H interstitial in amorphous In2O3, 180-atom cell, configuration 3 by HSE06 + transition-state theory with r²SCAN prefactors (remark: a learned potential made the glass; the activation energy is too high, to judge by measurements) -> activation energy of the defect's diffusivity (charge +1, 100 to 400 °C) 1.26 eV, log10 of the diffusivity's Arrhenius prefactor in cm²/s (charge +1, 100 to 400 °C) -1.6
an O vacancy in amorphous In-Ga oxide (In:Ga = 1:1), 180-atom sample no. 5 by DD-PBE0 + transition-state theory with r²SCAN prefactors (remark: a learned potential made the glass; not checked against measurements) -> activation energy of the defect's diffusivity (charge +2, 100 to 400 °C) 0.93 eV, log10 of the diffusivity's Arrhenius prefactor in cm²/s (charge +2, 100 to 400 °C) -2.2
an O vacancy in amorphous Ga-Zn oxide (Ga:Zn = 1:2), 156-atom sample no. 6 by r²SCAN + transition-state theory (remark: a learned potential made the glass; not checked against measurements) -> activation energy of the defect's diffusivity (charge +2, 100 to 400 °C) 1.12 eV, log10 of the diffusivity's Arrhenius prefactor in cm²/s (charge +2, 100 to 400 °C) -1.2
an O vacancy in amorphous In-Ga-Zn oxide (In:Ga:Zn = 1:2:1), 171-atom sample no. 8 by HISS + transition-state theory with r²SCAN prefactors (remark: a learned potential made the glass; not checked against measurements; corrected for the glass's own relaxation) -> activation energy of the defect's diffusivity (charge +2, 100 to 400 °C) 1.38 eV, log10 of the diffusivity's Arrhenius prefactor in cm²/s (charge +2, 100 to 400 °C) -1.5
H_i defect in amorphous In-Ga-Zn oxide, cation ratio In:Ga:Zn = 1:1:2, 162-atom cell, configuration 3 by DD-PBE0 + transition-state theory with r²SCAN prefactors (remark: a learned potential made the glass; the activation energy is too high, to judge by measurements) -> activation energy of the defect's diffusivity (charge +1, 100 to 400 °C) 1.05 eV, log10 of the diffusivity's Arrhenius prefactor in cm²/s (charge +1, 100 to 400 °C) -1.5
interstitial hydrogen in amorphous InGaZnO4 quenched at 270 K/ps, 168-atom cell, configuration 1 by HSE06 + transition-state theory with r²SCAN prefactors (remark: a learned potential made the glass; the activation energy is too high, to judge by measurements) -> activation energy of the defect's diffusivity (charge +1, 100 to 400 °C) 1.35 eV, log10 of the diffusivity's Arrhenius prefactor in cm²/s (charge +1, 100 to 400 °C) -0.8
H_i defect in amorphous In-Ga-Zn oxide, cation ratio In:Ga:Zn = 2:2:1, 168-atom cell, configuration 6 by HSE06 + transition-state theory with r²SCAN prefactors (remark: a learned potential made the glass; the activation energy is too high, to judge by measurements; corrected for the glass's own relaxation) -> activation energy of the defect's diffusivity (charge +1, 100 to 400 °C) 1.28 eV, log10 of the diffusivity's Arrhenius prefactor in cm²/s (charge +1, 100 to 400 °C) -1.3
missing oxygen atom in amorphous Ga-Zn oxide with an Ga-to-Zn atomic ratio of 1:1, 162-atom cell, configuration 5 by r²SCAN + transition-state theory (remark: a learned potential made the glass; not checked against measurements; a lower path may be missing) -> activation energy of the defect's diffusivity (charge +2, 100 to 400 °C) 1.54 eV, log10 of the diffusivity's Arrhenius prefactor in cm²/s (charge +2, 100 to 400 °C) -1.6